Simulation summary

| Crystal | Space group | Case | experiment | Theory | Remark | Result |
|---|---|---|---|---|---|---|
| HfSn3S2Se6 | P3m1 | - | - | PBE+D3(BJ) | without LO-TO splitting | maximum zone-center phonon frequency (no LO-TO splitting) 315 cm⁻¹ |
| In₂BiSbS₄ | C2/m | - | - | DFT-PBEsol | - | heat of formation -0.33 eV per atom |
| Ga3Al2P4As | Cm | +1% uniaxial strain along [001] | - | GLLB-SC | doubtful | electron effective mass m* 0.37 m_0 |
| CdHgZnTe3 | Imm2 | - | - | revPBE | - | mean atomic volume 35.5 Å³ per atom |
| PdNi3F8 | R-3 | - | - | PBE+U | - | largest single-site spin moment (m_max) 1.840 μ_B |
| Hf₂ZrGeO₈ | R3m | - | - | DFT-PBE | - | mean atomic volume 10.6 Å³ per atom |
| ZrNbN₂ | P4/mmm | - | - | DFT-PBE | - | cell length a 3.184 Å; c 4.515 Å; D_calc 7.696 g/cc; mean distance to the closest neighbouring atom 2.251 Å; shortest center-to-vertex distance in the N coordination polyhedron 2.251 Å; longest center-to-vertex distance in the N coordination polyhedron 2.258 Å |
| MnS₂ (manganese disulphide) | Pnnm | +1.5% uniaxial strain parallel to [100] | unstrained MnS2 (Pa-3): ordered moment = 5 μB (for Mn, 4.2 K) | AM05 | - | largest single-site spin moment (m_max) 1.086 μ_B; strain energy per atom 2.253 meV atom⁻¹; σ (uniaxial, tension positive) 3.778 GPa |
| MgCd₂Zn₂O₅ | C2/m | -2.25% uniaxial strain parallel to [100] | - | DFT-PBE | - | calculated direct band gap 1.390 eV |
| CoIr₂NiSi₄ | Pm | under 12 GPa pressure | - | DFT (LDA) | - | calculated band gap E_g 0.00 eV |
| VO₂ (vanadium(IV) oxide) | Fm3̄m | - | VO2 (P21/c): density = 4.65 g/cm³ | DFT-PBEsol | - | D_calc 5.317 g/cc; mean distance to the closest neighbouring atom 2.034 Å; cell length a 4.697 Å; minimum pair distance r_min around V sites 2.034 Å |
| ordered Ge₀.₇₅Si₀.₂₅O₂ | Cmmm | (001) biaxial strain, ε = +1% | - | TASK | - | harmonic average of the effective mass of holes over crystal directions 1.331 m_0 |
| BAlNSb | R3m | under 4 GPa pressure | - | DFT-PBEsol | - | N(E) within ~0.2 eV of E_F 0.184 states/eV per atom |
| Au2CuIn | P3m1 | - | - | DFT-PBEsol | - | heat of formation 0.06 eV per atom |
| ScTaO4 | P-4m2 | - | - | PW91 | - | heat of formation -3.14 eV per atom |
| VNiAu | Imm2 | - | - | rSCAN | - | DOS at the Fermi level 0.696 states/eV per atom; average band velocity magnitude at E_F 3.435 10⁵ m/s |